Computed values

Task: estimate the r2SCAN result for Sc4LiCu (Cmmm, No. 65).
Answer: average DOS within approximately ±0.2 eV of the Fermi level 0.929 states/eV per atom, spin polarization ratio near the Fermi energy 28.85 % and maximum atom-resolved spin moment 0.418 μB

Task: estimate the HSE06 result for YZrIn4 (F-43m, No. 216).
Answer: K0 79 GPa

Q: What does r2SCAN give for Co3PtN (Pm-3m) (+1% biaxial strain in the (001) plane)?
A: The average DOS within approximately ±0.2 eV of the Fermi level is 0.763 states/eV per atom, the spin polarization ratio near the Fermi energy is -79.95 %, the maximum atom-resolved spin moment is 1.784 μB, the energy relative to the unstrained structure is 2.760 meV per atom and the average of the two in-plane principal stresses (tension taken as positive) is 3.971 GPa.

Task: estimate the PBEsol result for InB4NAs4 (R3m, No. 160).
Answer: K0 132 GPa

Q: What does WC give for Ga2NSb (Pmc2_1, No. 26) (under an applied pressure of 8 GPa)?
A: The average DOS within approximately ±0.2 eV of the Fermi level is 0.190 states/eV per atom.

Q: What does SevenNet-0 (machine-learned potential) give for LaPdMnGe2 (I-4m2, No. 119) ((110) in-plane biaxial strain of -1%)?
A: The energy relative to the unstrained structure is 1.230 meV per atom and the average of the two in-plane principal stresses (tension taken as positive) is -1.008 GPa.

Task: estimate the WC result for MgGeP2O8 (C2/m, No. 12) (remark: doubtful).
Answer: direction-averaged hole mass mh (harmonic mean) 1.803 m0

Task: estimate the PBEsol result for VW3CN3 (P-6m2).
Answer: minimum optical phonon frequency ω_min at the Γ point (imaginary modes negative) 154.8 1/cm, phonon contribution to the basal-plane electrical resistivity at room temperature 15.99 μΩ·cm, phonon-induced electrical resistivity in the c direction at room temperature 12.01 μΩ·cm, EPC constant λ 0.400 and electron mean free path (EMFP) at room temperature 7.845 nm

Q: What does r2SCAN give for SrAlGaSe4 (Ama2, No. 40) (fixed BaAlGaSe4 cell)?
A: The static εr is 11.0.

Task: estimate the DD-RSH-CAM+SOC result for Rb2TeBr5Cl (I4, No. 79).
Answer: theoretical band-gap energy 3.49 eV

Q: What does PET-OMat-S (machine-learned potential) give for Al2SbAs (P-4m2, No. 115) (2/2 superlattice)?
A: The formation energy is -0.29 eV/atom.

Task: estimate the LDA result for Sn4S2SeTe (P4mm, No. 99).
Answer: minimum optical phonon frequency ω_min at the Γ point (imaginary modes negative) -60.07 1/cm

Task: estimate the BLYP result for In2Al2PBi3 (P3m1, No. 156).
Answer: formation energy -0.17 eV/atom

Q: What does rMS-RPBEl give for KInMoWO8 (P3m1, No. 156) (remark: doubtful)?
A: The conduction-band effective mass is 3.04 m0.

Q: What does r2SCAN give for NbTi (Cmmm, No. 65) (fixed NbAl cell)?
A: The mean nearest-neighbour distance is 2.819 Å and the avg. NN distance at the Ti site (12 neighbors) is 2.879 Å.

Task: estimate the r2SCAN result for TaPd2Al (P4/mmm) (+1% biaxial strain in the (001) plane).
Answer: average DOS within approximately ±0.2 eV of the Fermi level 0.591 states/eV per atom, average Fermi velocity 5.579 10⁵ m/s, energy relative to the unstrained structure 1.992 meV per atom and average of the two in-plane principal stresses (tension taken as positive) 1.984 GPa